Calculated properties

PET-OMAD-S+D3(BJ) (machine-learned potential) predicts that trigonal Al3 P2 Sb1 in P3m1 (-1.6% uniaxial strain along [11-20]) has a Tr(κL)/3 at 300 K of 22.04 W/m·K, a phonon thermal conductivity κph in the plane normal to c at 300 K of 26.47 W/m·K, a lattice thermal conductivity in the c direction at 300 K of 13.18 W/m·K and an average lattice thermal conductivity of the isotopically pure crystal at 300 K of 22.21 W/m·K.
PET-MAD-S 1.6 (machine-learned potential) gives rhombohedral Al3 As3 In4 P4 in R3m a Tr(κL)/3 at 300 K of 20.98 W/m·K, a phonon thermal conductivity κph in the plane normal to c at 300 K of 24.67 W/m·K, a lattice thermal conductivity in the c direction at 300 K of 13.59 W/m·K and an average lattice thermal conductivity of the isotopically pure crystal at 300 K of 21.02 W/m·K.
PET-OMat-S (machine-learned potential) gives cubic Au4 Ge3 Sc4 Sn1 in P-43m a Tr(κL)/3 at 300 K of 8.178 W/m·K and an average lattice thermal conductivity of the isotopically pure crystal at 300 K of 8.212 W/m·K.
PET-OMat-S+D3(BJ) (machine-learned potential) gives tetragonal ZrO2 (zirconium(IV) oxide) in P42/nmc a Tr(κL)/3 at 300 K of 5.007 W/m·K, a phonon thermal conductivity κph in the plane normal to c at 300 K of 5.364 W/m·K, a lattice thermal conductivity in the c direction at 300 K of 4.292 W/m·K and an average lattice thermal conductivity of the isotopically pure crystal at 300 K of 5.024 W/m·K. In the lab, ZrO2 (P42/nmc) shows a thermal conductivity of 2.3 W/(m K) (TZP ceramic) and a thermal conductivity of 2.5 W/(m K) (tetragonal, ceramic, 293 K, Y2O3-stabilised (Y-TZP)).